compound & symmetry & method & remark & relative energy vs. the Fm$\bar{3}$m polymorph [meV per atom] \\
\hline
Ba2AuAs & R-3m & LDA (VWN) & doubtful: it includes the strain energy of another functional's geometry & 115.3 \\
Ba$_2$AuP & R3m, #160 & r2SCAN & - & 28.04 \\